{"compound": "Al3Ru2", "space_group": "I4/mmm", "system": "dissolved Ni, chemical potentials bounded by the elemental phases or spontaneous vacancy formation, competing compounds not considered", "method": "r2SCAN", "remark": "this method missed its lab check; this route is in doubt", "Q (V_Ru mechanism, equilibrium, Ru-rich, from the most stable site) [eV]": 5.73, "equilibrium activation energy Q for diffusion via Al vacancies in the Ru-rich limit, measured from its lowest-energy site [eV]": 2.96, "equilibrium activation energy Q for diffusion via Ru vacancies in the Al-rich limit, measured from its lowest-energy site [eV]": 3.82, "Q (V_Al mechanism, equilibrium, Al-rich, from the most stable site) [eV]": 7.43}